formula	symmetry	system	functional	calculated band gap [eV]	observed
RuPtCu2Al8	C222	-	TPSS	0.00	-
ordered Si₀.₅Ge₂.₅N₄	Pm	-	GLLB-SC	4.20	-
Al₂LaO₆Sc	R32	-	GW (G0W0 from PBE)	5.98	-
cobalt sulfoantimonide	P2₁3	(001) plane strained biaxially by -0.8%	PBE0	1.98	unstrained CoSbS (Pbca): band gap 0.69 eV (thermal gap from high-temperature resistivity, Arrhenius fit of resistivity)
Na2Zn	I4/mcm	-	rSCAN	0.00	-
ordered MoS₀.₅Se₁.₅	P3m1	-	HSE06@PBE	1.27	-
YScAl2N4	Pmm2	-2.25% biaxial strain in the (100) plane	GGA-PBEsol	0.69	-
Al₂BaO₆Sn	R3	constrained to the PbAl₂SnO₆ lattice	PBE0@PBE	4.04	-
HfSSe	P3m1	-	PBE0	1.92	-
AlB2Sb2P	P3m1	-	HSEsol	0.00	-
B₂Re₂Ru	P4/mbm	-	LDA	0.00	-
RuSi₂Ti	P4/mmm	-	GGA-PBE	0.00	-